{"formula": "orthorhombic GeNbTa", "sg": "Pnma", "case": "(0 0 1)-oriented surface, thickness t = 16.9 Å", "xc": "r²SCAN", "surface energy γ [J/m2]": 2.32}
{"formula": "hexagonal CuMgP", "sg": "P-62m", "case": "(10-10)-oriented surface, thickness t = 5.4 Å", "xc": "BEEF-vdW", "remark": "doubtful: it includes the strain energy of another functional's geometry", "surface energy γ [J/m2]": 1.12}
{"formula": "tetragonal Cu3Ni4Zn", "sg": "I4/mmm", "case": "(1 0 0)-oriented surface, thickness t = 5.9 Å", "xc": "GGA-PBEsol", "surface energy γ [J/m2]": 2.10}
{"formula": "hexagonal Ga2Gd", "sg": "P6/mmm", "case": "(11-20)-oriented surface, thickness t = 6.3 Å", "xc": "PBEsol+SOC", "surface energy γ [J/m2]": 1.40}
{"formula": "orthorhombic Rh5Si3", "sg": "Pbam", "case": "(0 1 0)-oriented surface, thickness t = 15.2 Å", "xc": "GGA-PBEsol", "surface energy γ [J/m2]": 2.26}
{"formula": "Sr2CdTeO6", "sg": "C2/m", "case": "(010) surface, 5.7 Å film", "xc": "mBEEF", "remark": "doubtful: it includes the strain energy of another functional's geometry", "surface energy γ [J/m2]": 1.06}
{"formula": "AuAg3In", "sg": "R3m", "case": "(11-20) surface, 5.9 Å film", "xc": "SevenNet-l3i5 (machine-learned potential)", "surface energy γ [J/m2]": 0.63}
{"formula": "tetragonal Al4Ge2RhY2", "sg": "I4/mmm", "case": "(1 0 0)-oriented surface, thickness t = 8.3 Å", "xc": "HSE", "remark": "doubtful: it includes the strain energy of another functional's geometry", "surface energy γ [J/m2]": 1.41}
{"formula": "RbCdIrCl6", "sg": "P312", "case": "(11-20) surface, 6.5 Å film", "xc": "LDA", "remark": "doubtful: it includes the strain energy of another functional's geometry", "surface energy γ [J/m2]": 0.45}
{"formula": "cubic BaHgKSb", "sg": "F-43m", "case": "(1 1 0)-oriented surface, thickness t = 11.6 Å", "xc": "r²SCAN", "surface energy γ [J/m2]": 0.37}
{"formula": "orthorhombic PtSbSe", "sg": "Pmn21", "case": "(1 0 0)-oriented surface, thickness t = 10.2 Å", "xc": "optB88-vdW", "remark": "doubtful: it includes the strain energy of another functional's geometry", "surface energy γ [J/m2]": 0.94}
{"formula": "trigonal Al2Ga3Y", "sg": "P-3m1", "case": "(10-10)-oriented surface, thickness t = 7.8 Å", "xc": "GGA-PBEsol", "surface energy γ [J/m2]": 1.10}